Simulation summary

- La3Pd6Zn2Al [P-3m1], (10-10) surface, 9.8 Å film: GGA-PBEsol specific surface energy 1.17 J/m^2
- BaRh2Ge2 [I4/mmm], (101) surface, 3.9 Å film: BEEF-vdW (remark: doubtful: it includes the strain energy of another functional's geometry) specific surface energy 1.08 J/m^2
- YAsO (100) [Imm2], film thickness 3.9 Å: SG4 (remark: doubtful: it includes the strain energy of another functional's geometry) specific surface energy 0.75 J/m^2
- CaTl₂Br₄ (100) [C2/m], film thickness 6.1 Å: SevenNet-0 (machine-learned potential) specific surface energy 0.06 J/m^2
- HfPd₆Zn₅ (010) [Cmmm], film thickness 18.1 Å: r²SCAN specific surface energy 1.53 J/m^2
- AuInSn (110) [F4̄3m], film thickness 11.7 Å: LDA specific surface energy 0.82 J/m^2
- Ti₂VMo₂ (0001) [R3̄m], film thickness 4.5 Å: r2SCAN+SOC (remark: doubtful: it includes the strain energy of another functional's geometry) specific surface energy 2.30 J/m^2
- OsBiSe (010) [P2₁/c], film thickness 6.4 Å: WC (remark: doubtful: it includes the strain energy of another functional's geometry) specific surface energy 1.04 J/m^2
- Co5Pd3 [R3m], (11-20) surface, 6.5 Å film: MACE-MPA-0 (machine-learned potential) specific surface energy 1.78 J/m^2
- MgRuRhSi (110) [F4̄3m], film thickness 12.6 Å: HSE (remark: doubtful: it includes the strain energy of another functional's geometry) specific surface energy 1.99 J/m^2
- Ti₅Ni₃ (110) [P4/mmm], film thickness 4.2 Å: HISS (remark: doubtful: it includes the strain energy of another functional's geometry) specific surface energy 1.96 J/m^2
- BaSr₂RhO₅ (100) [Immm], film thickness 3.8 Å: GGA-PBEsol specific surface energy 0.80 J/m^2
- CoAg₃Cu₂ (100) [C2/m], film thickness 4.1 Å: GGA-PBEsol specific surface energy 1.46 J/m^2
- BaAg₂BSe₄ (100) [I4̄2m], film thickness 6.8 Å: HISS (remark: doubtful: it includes the strain energy of another functional's geometry) specific surface energy 0.41 J/m^2
- SrYSe₂F (100) [P4/nmm], film thickness 4.1 Å: r²SCAN (remark: doubtful: it includes the strain energy of another functional's geometry) specific surface energy 0.56 J/m^2
- VPdS2 [P-6m2], (11-20) surface, 9.2 Å film: r²SCAN specific surface energy 1.06 J/m^2
- marcasite-type RuN₂ (001), film thickness 5.3 Å: GGA-PBEsol specific surface energy 1.71 J/m^2
- CuInSn (110) [F4̄3m], film thickness 17.8 Å: r²SCAN specific surface energy 0.64 J/m^2
- VCu₂ (101̄0) [P6/mmm], film thickness 7.2 Å: r²SCAN specific surface energy 2.56 J/m^2
- YSc2ZrSb2 [I4mm], (100) surface, 8.3 Å film: LDA (remark: doubtful: it includes the strain energy of another functional's geometry) specific surface energy 1.42 J/m^2
- ScCuSe₂ (100) [C2/m], film thickness 12.5 Å: GGA-PBEsol specific surface energy 0.33 J/m^2
- Hf₃N₄ (112̄0) [R3̄m], film thickness 8.5 Å: SevenNet-0 (machine-learned potential) specific surface energy 1.87 J/m^2
- NbNiSn (110) [F4̄3m], film thickness 10.5 Å: r²SCAN specific surface energy 1.46 J/m^2
- KGdS2 [R-3m], (11-20) surface, 4.0 Å film: HSE (remark: doubtful: it includes the strain energy of another functional's geometry) specific surface energy 0.55 J/m^2